PBEsol on r2SCAN geometries run on cubic nickel disilicide in No. 225, Pd solute, chemical potentials bounded by the elemental phases or spontaneous vacancy formation, competing compounds not considered (remark: not checked against measurements) finished: Q_int (equilibrium, Ni-rich, from the most stable site) = 4.45 eV, Q_int (equilibrium, Si-rich, from the most stable site) = 3.77 eV
PBEsol on r2SCAN geometries run on orthorhombic molybdenum mononitride in No. 62, Rh solute, chemical potentials bounded by the elemental phases or spontaneous vacancy formation, competing compounds not considered (remark: not checked against measurements; the perfect host can distort, which makes this less sure; this route is in doubt) finished: Q_int (equilibrium, Mo-rich, from the most stable site) = 6.97 eV, Q_int (equilibrium, N-rich, from the most stable site) = 8.04 eV
PBEsol on r2SCAN geometries run on HfC in Fm-3m, dissolved Mo, rich limits set by the pure elements or spontaneous vacancies, ignoring other compounds (remark: not checked against measurements) finished: Q_int (equilibrium, Hf-rich, from the most stable site) = 9.42 eV, Q_int (equilibrium, C-rich, from the most stable site) = 10.64 eV
r²SCAN run on hexagonal pentatitanium trisilicide in No. 193, Os solute, chemical potentials bounded by the elemental phases or spontaneous vacancy formation, competing compounds not considered (remark: not checked against measurements; a lower, disordered structure isn't counted; this route is in doubt) finished: Q_int (equilibrium, Ti-rich, from the most stable site) = 2.28 eV, Q_int (equilibrium, Si-rich, from the most stable site) = 3.06 eV